When interstitial C next to interstitial H in 4H-SiC [P63mc] (4H polytype, charge 0, spin 1/2, about Cs symmetry, nucleus: C with 1 H at 1.09 Å, 1 C at 1.40 Å and 2 Si at 1.81 Å, part of the defect, 1.4 Å from the atom with the most spin) is calculated with r2SCAN on HSE06 geometries (remark: in a test radical the isotropic part was over 25% off the all-electron value), the isotropic ¹³C hyperfine coupling constant is -2.31 MHz and the dipolar part of the ¹³C hyperfine interaction, (A∥ − A_iso)/2 is 8.50 MHz.